{"compound": "Mn₂Rh₃Bi", "space_group": "P3̄m1", "method": "AM05", "atomic volume [Å3/atom]": 15.2}
{"compound": "Pd₃Ga", "space_group": "P6₃/mmc", "method": "DFT-HSE06", "atomic volume [Å3/atom]": 14.7}
{"compound": "La4Pd5In", "space_group": "P4/mmm", "method": "DFT-PBEsol", "atomic volume [Å3/atom]": 22.3}
{"compound": "NiPt₃Te₄", "space_group": "Fmmm", "system": "biaxial ε_∥ = +1%, (001) plane", "method": "DFT-r2SCAN", "atomic volume [Å3/atom]": 26.1}